GGA-PBEsol predicts that antifluorite Na$_{2}$Se in Fm-3m (ε$_{biax}$ = +2% in the (110) plane) has an electron effective mass of 0.22 m₀.
GGA-PBEsol gives GaBP$_{2}$ in P3m1 (ε$_{biax}$ = +1.6% in the (0001) plane) (remark: without LO-TO splitting) a top zone-centre optical mode of 702 cm-1.
GGA-PBEsol predicts that ZnGeN$_{2}$ in Ima2 (external pressure of 5 GPa) has an average DOS within approximately ±0.2 eV of the Fermi level of 0.114 states/eV per atom.
HSE predicts that WMoSeSTe2 in P3m1 (-0.8% uniaxial strain along [11-20]) has a calculated E$_{g}$ (direct) of 1.342 eV.